Computed values

10H-silicon carbide [P3m1, No. 156], pressure: 8 GPa by HSEsol → calculated energy band gap 2.85 eV; vs experimental value: SiC (6H, P63mc) at ambient pressure: band gap = 3.03 eV